Simulation summary

We ran TM on S (C2/c) (+3% shear strain between [010] and [001]) and found that its hole effective mass (harmonic mean over directions) is 0.621 m₀.